ZnAlPS (space group Pna2₁) by DFT (r2SCAN) => density 3.22 g/cm³, energy above competing phases 28 meV/atom, cohesive energy 3.69 eV/atom
kagome CoSn by DFT (r2SCAN) => density 8.62 g/cm³, energy above competing phases 52 meV/atom, cohesive energy 3.94 eV/atom, states at Fermi level 0.51 per eV per atom
calcite-type FeBO₃ (space group R3̄c) by DFT (r2SCAN) => density 4.26 g/cm³, energy above competing phases 1 meV/atom, cohesive energy 5.99 eV/atom; vs measured: density 4.28 g/cm³ (trigonal, 298 K, X-ray density)
TiNb₂O₃ (space group P4/mmm) by DFT (r2SCAN) => density 6.47 g/cm³, energy above competing phases 20 meV/atom, cohesive energy 6.75 eV/atom, states at Fermi level 0.20 per eV per atom
KCuO₂ (space group Cmcm) by DFT (r2SCAN) => density 3.24 g/cm³, energy above competing phases -82 meV/atom, cohesive energy 3.77 eV/atom
NiAuPb₃ (space group P2₁/m) by DFT (r2SCAN) => density 12.07 g/cm³, energy above competing phases 60 meV/atom, cohesive energy 3.30 eV/atom, states at Fermi level 0.42 per eV per atom
Ba₃Si₄S (space group I4/mcm) by DFT (r2SCAN) => density 3.90 g/cm³, energy above competing phases -29 meV/atom, cohesive energy 4.44 eV/atom
CuV2O6 (space group Cmce) by r2SCAN+rVV10 => density 4.20 g/cm³, energy above competing phases 99 meV/atom, cohesive energy 5.52 eV/atom
TaWCN (space group Pmm2) by DFT (r2SCAN) => density 15.29 g/cm³, cohesive energy 7.79 eV/atom, states at Fermi level 0.07 per eV per atom
TlReO₄ (space group I4₁/amd) by DFT (r2SCAN) => density 6.02 g/cm³, energy above competing phases 32 meV/atom, cohesive energy 5.13 eV/atom; vs measured: TlReO4 (phase not stated): density 6.89 g/cm³
Ni6GeP2 (space group P-62c) by DFT (r2SCAN) => density 8.03 g/cm³, energy above competing phases 22 meV/atom, cohesive energy 4.72 eV/atom, states at Fermi level 0.52 per eV per atom
Zr₅AgGa₃ (space group P6₃/mcm) by DFT (r2SCAN) => density 7.29 g/cm³, energy above competing phases 53 meV/atom, cohesive energy 4.90 eV/atom, states at Fermi level 0.77 per eV per atom
BiSbO2S (space group P21/c) by r2SCAN+D4 => density 6.74 g/cm³, energy above competing phases 30 meV/atom
perovskite CaHfS₃ by r2SCAN+rVV10 => density 4.92 g/cm³, energy above competing phases 29 meV/atom, cohesive energy 5.68 eV/atom
ThFe2P2 (space group Pnma) by r2SCAN+rVV10 => density 9.30 g/cm³, energy above competing phases 65 meV/atom, cohesive energy 5.51 eV/atom
Ir₂AgSn (space group Fm3̄m) by DFT (r2SCAN) => density 15.73 g/cm³, energy above competing phases 287 meV/atom, cohesive energy 4.93 eV/atom, states at Fermi level 0.33 per eV per atom
Ta₁₀Te₅Se₁₃ (space group Cm) by r2SCAN+rVV10 => density 9.24 g/cm³, energy above competing phases 23 meV/atom, cohesive energy 5.44 eV/atom, states at Fermi level 0.35 per eV per atom
LiReO₄ (space group I4₁cd) by DFT (r2SCAN) => density 4.85 g/cm³, energy above competing phases -155 meV/atom, cohesive energy 5.41 eV/atom; vs measured: LiReO4 (P-1): density 4.81 g/cm³
Au₂TeO₆ (space group P2₁/c) by r2SCAN+D4 => density 9.40 g/cm³, energy above competing phases 135 meV/atom
GaThN (space group Cmcm) by r2SCAN+rVV10 => density 8.50 g/cm³, cohesive energy 6.03 eV/atom, states at Fermi level 0.243 per eV per atom
Co₄Ge₃As (space group Pm) by DFT (r2SCAN) => density 8.43 g/cm³, energy above competing phases 18 meV/atom, cohesive energy 4.30 eV/atom, states at Fermi level 0.13 per eV per atom
M-type LuTaO₄ by DFT (r2SCAN) => density 9.82 g/cm³, energy above competing phases -60 meV/atom, cohesive energy 7.46 eV/atom; vs measured: LuTaO4 (phase not stated): density 9.75 g/cm³
Er2Pt9Ga3 (space group C2/c) by DFT (r2SCAN) => density 16.50 g/cm³, energy above competing phases 8 meV/atom, states at Fermi level 0.34 per eV per atom
β-MoSi₂ by DFT (r2SCAN) => density 6.33 g/cm³, energy above competing phases 30 meV/atom, cohesive energy 5.43 eV/atom; vs measured: density 6.32 g/cm³ (β, CrSi2 type)